Calculated properties

With HSE06, we obtain for SrO2 (strontium peroxide) in Immm, no. 71 (under 10 GPa pressure) a calculated band gap of 4.46 eV.

With optB88-vdW, we obtain for PdCoSi2 in P21, no. 4 a calculated band gap of 0.00 eV.

Calculations on BaNi in P63/mmc, no. 194 with HSE03 yield a lowest optical phonon at the zone centre (negative if imaginary) of 52.16 cm⁻¹.

With HISS, we obtain for V3Pb in Pm-3n, no. 223 (constrained to the V3Pt lattice) a calculated band gap of 0.00 eV. In the lab, unstrained V3Pb (A15, Pm-3n) shows a band gap of 0 eV (a metal, no gap).